{"formula": "Cmc21 WP2(111) on Pmn21 Te2SO7(110)", "xc": "r²SCAN+rVV10", "shortest interatomic distance across the interface [Å]": 1.60, "dipole-induced potential shift at the interface [eV]": -1.19}
{"formula": "Mo3Ga(100)/CdAs2O6(10-12)", "xc": "r²SCAN+rVV10", "remark": "this method failed a lab check: work of separation", "work per unit area to separate the interface into two free surfaces [J/m2]": 3.00}
{"formula": "P63/mmc Ti3Al(0001) on P4bm Ba2TiSi2O8(100)", "xc": "r²SCAN+rVV10", "remark": "this method failed a lab check: work of separation", "work per unit area to separate the interface into two free surfaces [J/m2]": 1.47}
{"formula": "Ru(10-10)/monolayer BiOI contact", "xc": "r²SCAN+rVV10", "rigid work of separation [J/m2]": 0.919, "interfacial spacing [Å]": 2.536, "work function Φ of the contact [eV]": 4.831, "vacuum level shift on adding the 2D layer [eV]": -0.500}
{"formula": "SiSe2(110)/GeSe(100)", "xc": "r²SCAN+rVV10", "work per unit area to separate the interface into two free surfaces [J/m2]": 0.20, "shortest interatomic distance across the interface [Å]": 3.35, "dipole-induced potential shift at the interface [eV]": -0.16}
{"formula": "junction between GaPSb (Sb fraction 0.4375) and GeSn (Sn fraction 0.03125) on a (110) Ge substrate", "xc": "HSE06 + SOC", "Ev(GaP0.5625Sb0.4375) - Ev(Ge0.96875Sn0.03125) [eV]": -0.346, "calculated Eg(GaP0.5625Sb0.4375) [eV]": 1.207, "calculated Eg(Ge0.96875Sn0.03125) [eV]": 0.579}
{"formula": "c-BN(001) with a VCo2Ga overlayer", "xc": "r²SCAN with HSE06 band edges", "remark": "this method failed its lab check", "barrier height ΦBn [eV]": 2.32, "barrier height ΦBp [eV]": 3.46}
{"formula": "P4/nmm SrTiN2(001) on C2/m In2Si2O7(110)", "xc": "r²SCAN+rVV10", "work per unit area to separate the interface into two free surfaces [J/m2]": 1.10, "shortest interatomic distance across the interface [Å]": 2.28, "dipole-induced potential shift at the interface [eV]": -2.67}
{"formula": "largely disordered SrZr gate electrode on a-HfO2, with 7 O/nm² at the interface", "xc": "r²SCAN", "remark": "a learned potential made the glass", "vacuum work function of the electrode cleaved from the insulator [eV]": 2.966}
{"formula": "Pnma TiSi(110) on Fd-3m Si(100)", "xc": "r²SCAN+rVV10", "remark": "this method failed a lab check: work of separation", "work per unit area to separate the interface into two free surfaces [J/m2]": 2.07}
{"formula": "ZnTe(100)/Cu2CdGeTe4(001)", "xc": "r²SCAN+rVV10", "work per unit area to separate the interface into two free surfaces [J/m2]": 0.91, "shortest interatomic distance across the interface [Å]": 2.56, "dipole-induced potential shift at the interface [eV]": 0.56}
{"formula": "TaAs(101)/InSb(110)", "xc": "r²SCAN+rVV10", "shortest interatomic distance across the interface [Å]": 2.64, "dipole-induced potential shift at the interface [eV]": 0.30}
{"formula": "P21/c TlAsS2(001) on Fm-3m CaSe(100)", "xc": "r²SCAN+rVV10", "work per unit area to separate the interface into two free surfaces [J/m2]": 0.46, "shortest interatomic distance across the interface [Å]": 2.85, "dipole-induced potential shift at the interface [eV]": 0.06}
{"formula": "CuCl(100) deposited on ZnSiAs2(100), fit 3", "xc": "r²SCAN+rVV10", "remark": "this method missed its lab check", "Ev(CuCl) - Ev(ZnSiAs2) [eV]": 0.18, "Ec(CuCl) - Ec(ZnSiAs2) [eV]": -0.25}
{"formula": "Si(110) with an ErSi overlayer, with Ba segregation", "xc": "r²SCAN", "interface energy per unit area [J/m2]": 0.82}
{"formula": "Na(110)/LaScO3(001) stack", "xc": "r²SCAN+rVV10", "interfacial separation [Å]": 2.09}